Computed values

r2SCAN+rVV10 run on single Cu atom adsorbed on the Ru(0001) surface at 1/4 ML C coverage (remark: not checked against measurements; the added element's arrangement is assumed) finished: hopping diffusion barrier in the easiest direction = 0.275 eV
RPBE run on single W adatom on Mo(110) with Al in a quarter of its top layer (remark: not checked against measurements; the added element's arrangement is assumed) finished: hopping diffusion barrier in the easiest direction = 1.529 eV
r2SCAN+rVV10 run on single iridium adatom on copper (100) subjected to 3% in-plane biaxial compression (remark: not checked against measurements) finished: hopping diffusion barrier in the easiest direction = 1.009 eV, barrier for exchange with a surface atom = 0.846 eV
PBEsol run on a single Co adatom on one layer of pseudomorphic W on Ta(110) (remark: not checked against measurements; the added element's arrangement is assumed) finished: hopping diffusion barrier in the easiest direction = 0.616 eV
PBEsol run on a single W adatom on W(110) with Si in a quarter of its top layer (remark: not checked against measurements; the added element's arrangement is assumed) finished: hopping diffusion barrier in the easiest direction = 1.381 eV, barrier for exchange with a surface atom = 0.586 eV
r2SCAN+rVV10 run on single Pt adatom on a (1×1) Pt monolayer on Ir(111) (remark: not checked against measurements; the added element's arrangement is assumed) finished: hopping diffusion barrier in the easiest direction = 0.269 eV